{"compound": "Cu2NaS2", "space_group": "R3m", "method": "r2SCAN meta-GGA", "formation energy [eV per atom]": -0.61}
{"compound": "Ga2PbTe4", "space_group": "I-4", "method": "r2SCAN+rVV10", "formation energy [eV per atom]": -0.35}
{"compound": "Ca2MgWO6", "space_group": "R3", "method": "DFT-LDA", "formation energy [eV per atom]": -3.10}
{"compound": "BaI2", "space_group": "R3m", "method": "r2SCAN+rVV10", "formation energy [eV per atom]": -1.91, "expt.": "BaI2 (Pnma): formation enthalpy = -602 kJ/mol (298 K)"}
{"compound": "Rb6HgSe4", "space_group": "P63mc", "method": "r2SCAN+rVV10", "formation energy [eV per atom]": -1.18}
{"compound": "Pt5Th3H", "space_group": "P-62m", "method": "GGA-PBEsol", "formation energy [eV per atom]": -0.97}
{"compound": "Bi2AgS3Br", "space_group": "P21/m", "method": "r2SCAN+rVV10", "formation energy [eV per atom]": -0.44}
{"compound": "Mn2CaAs2", "space_group": "P-3m1", "method": "r2SCAN+rVV10", "formation energy [eV per atom]": -0.91}